Al(CH3CH(CH2)CH3)F bound to the mixed Al–Ir termination of IrAl(110) by rev-vdW-DF2 => sum of net atomic Bader charges over the adsorbate 0.47 e, ΔΦ_ads at an area of 1.02 nm² per adsorbate -0.22 eV, highest harmonic vibrational frequency of the adsorbate 3000 cm^-1
InGaZnO4 (P2/m, #10), Ta-on-Ga substitution, cations ordered, energetically most favourable configuration at each charge by DD-r2SCAN (remark: not checked against measurements) => lowest principal value of the defect elastic dipole, q = +2, Fermi energy at the valence-band maximum (expansion positive) 6.8 eV, intermediate principal value of the elastic dipole tensor (positive = expansive) for charge state +2, Fermi level at the VBM 9.6 eV, most positive principal value of the elastic dipole tensor for charge state +2, Fermi level pinned at the VBM (positive for an expansive defect) 20.7 eV
amorphous 5:1:3 indium-gallium-zinc oxide, In atom (bonded to 6 O; 3.17 Å from the defect) at interstitial H (charge -1; as a hydroxyl; nearest metals Zn at 2.6 Å, In at 2.6 Å, Zn at 3.0 Å, In at 3.0 Å and In at 3.2 Å) by r²SCAN (remark: not checked against measurements; a learned potential made the glass; it may ionize in a larger cell; metals trap two of the electrons, and in HSE06 such forms are almost never as stable as charge +1; includes a lasting rearrangement of the glass; without the cell's charged background, about 0.2 eV higher per unit of positive charge; with the core hole its sign may differ) => In 1s binding energy shift in the initial-state approximation, relative to the In mean in the pristine film -0.30 eV, initial-state In 1s core-level binding energy shift relative to the same atom in the defect-free structure -0.56 eV
reaction Mo((CH3)3CN)2(N(CH3)2)2* → Mo((CH3)3CN)2(N(CH3)2)* + N(CH3)2* on Si-terminated tetragonal MoSi2(112) precovered with 15.7 Si per nm², A = 1.65 nm² by harmonic transition-state theory on rev-vdW-DF2 (remark: this method missed its lab check on clean surfaces' barriers; the surface itself rearranges; the layer rearranges into a lower form than its reference; the search may have missed a lower arrangement of the layer; the layer is metastable; may be too fast, as any rise to the separated fragments isn't counted) => log10 kf(200 °C) in s⁻¹ 9.5, log10 kf(300 °C) in s⁻¹ 10.0, log10 kf(400 °C) in s⁻¹ 10.4, log10 of the reaction probability per incident gas molecule at 300 °C 0.0
cyclo-C(CHC)CCCHCHCH adsorbed on Mo(321) by optB88-vdW//rev-vdW-DF2 (remark: the same calculation in rev-vdW-DF2 missed its lab check) => formation energy referenced to gas-phase CH4 and H2 6.38 eV
Ge(110) surface with all other surface sites capped by H, reaction SiH2CH3* → SiH* + CH4(g) (elimination from an adsorbed fragment; the group's CH3 leaves with one of its own H atoms) at two bonded surface atoms (Ge-SiH2CH3 and Ge-H), surface supercell of 1.36 nm² by RPBE//r2SCAN+rVV10 (remark: not checked against measurements) => E_rxn to fully separated products 1.27 eV, reaction energy to the adsorbed products, before desorption 1.34 eV, energy required to desorb the gaseous product -0.07 eV
reaction Ru(C2H5)Cp(CO)2* → Ru(C2H5)(CO)2* + (Cp)* on Ru(0001) precovered with 7.5 NH per nm², A = 1.59 nm² by optB88-vdW//rev-vdW-DF2 (remark: the same calculation in rev-vdW-DF2 missed its lab check on clean surfaces' barriers) => intrinsic activation energy of the surface step, from the adsorbed reactant 1.64 eV, transition-state energy relative to the gas-phase reactant -0.10 eV
anatase TiO2 with 2 Mg for Ti and 4 Ta for Ti in 12 formula units, lowest arrangement found, stress-free by DFT-LDA (remark: the same calculation in r2SCAN+rVV10 missed its lab check; these methods wrongly put other TiO2 phases below rutile) => ΔE_tot w.r.t. the rutile-type phase -8.7 meV per formula unit
180° wall with an (100) wall plane in the polar o-phase (Pca2_1) of Hf0.5Zr0.5O2, with the tetragonal pattern reversed and the polar layers in register, cations ordered in planes that alternate along c by r2SCAN+rVV10 (remark: not checked against measurements) => domain wall formation energy per unit area 264.8 mJ/m², barrier to translate the whole wall by one step with each O remaining in its original cation tetrahedron 943.8 mJ/m², threshold electric field for barrierless motion of the entire domain wall at 0 K (O stays in its cation tetrahedron) 89 MV/cm, change of P across the DW, with O remaining inside its cation tetrahedron 107.8 μC/cm², excess thickness due to the domain wall -5 pm
2H-MoTe2 (space group P63/mmc) with As replacing 2.08% of the Te atoms (5.4×10²⁰ cm⁻³), bulk layered material, ordered neutral dopants, lattice constants fixed at pristine r2SCAN+rVV10 values, SOC neglected by LAK on r2SCAN+rVV10 geometries (remark: not checked against measurements) => ΔE_VBM (doped minus undoped, host cores aligned) 0.132 eV, spectral weight retained by the valence band edge 77 %, As share of the VB edge 5.4 %, valence band edge spin splitting (minority minus majority) 0.087 eV, shift of the conduction band minimum on doping, referenced to the host atomic cores 0.030 eV, unfolded weight at the conduction band edge Ec 98 %
cyclo[CCH2CH2CHCHCHCH2CH] adsorbate on the Al-terminated θ-CuAl2(001) facet by RPBE//rev-vdW-DF2 (remark: the same calculation in rev-vdW-DF2 missed its lab check) => formation energy referenced to gas-phase CH4 and H2 9.89 eV
hydrogen interstitial near the heterointerface of an amorphous Al2O3 film on amorphous InGaZn4O7, 1.5 Å from interface 2 in a-Al2O3, bonded to 1 O for q = +1 and to 2 Al for q = -1 by HSE (remark: one site in one model; one charge is only metastable; its depth differs with its charge; this method missed its lab check) => (+1/0) charge transition level above the a-InGaZn4O7 VBM 5.34 eV, (+1/0) charge transition level below the CBM of amorphous InGaZn4O7 -2.87 eV, (+1/0) charge transition level above the a-Al2O3 VBM 5.36 eV, (+1/0) charge transition level below the CBM of amorphous Al2O3 0.08 eV, (+1/-1) charge transition level above the a-InGaZn4O7 VBM 3.42 eV, (+1/-1) charge transition level below the CBM of amorphous InGaZn4O7 -0.95 eV
HfO2/SiO2 on Si(110), Si dangling bond (backed by three Si, a centre of the Pb family) near the interface, 0.9 Å into the Si from interface 1, the upper (110) face of Si against SiO2, total charge 0, reaction: Si• + H2 → Si-H + H by r²SCAN (remark: one path at one site in one model; the released atom ends up bonded, not free; the same calculation in HSE06 missed its lab check) => barrier for the forward reaction 1.34 eV, Ea,rev 0.94 eV, ΔE_rxn 0.40 eV
monoclinic HfO2 (P21/c), C on O's site next to Mg on Hf's site, charge +2, on the O site with 3 Hf at 2.04 to 2.14 Å by r²SCAN (remark: such values missed their lab check) => initial-state O 1s core-level shift ΔEB with respect to the perfect crystal for the atom at 4.1 Å from the defect centre 0.88 eV
the gas-phase reaction SiMe2(NMe2)2 + HF → SiMeF(NMe2)2 + CH4 by transition-state theory on CCSD(T)//PBE0-D3(BJ) (remark: not checked against measurements; the barrier from the reactants' complex may be much higher) => decadic logarithm of the rate per molecule (s⁻¹) at T = 200 °C with 100 Pa of the co-reactant -14.0, decadic logarithm of the rate per molecule (s⁻¹) at T = 300 °C with 100 Pa of the co-reactant -11.2, decadic logarithm of the rate per molecule (s⁻¹) at T = 400 °C with 100 Pa of the co-reactant -9.2
hydroxylated monoclinic ZrO2(-111), with 4.5 bridging OH per nm², butanal adsorbed, 1.33 nm² cell by ωB97M-V//r2SCAN+rVV10 (remark: not checked against measurements; includes a rearrangement of the surface) => non-dissociative adsorption energy (negative if bound) -1.23 eV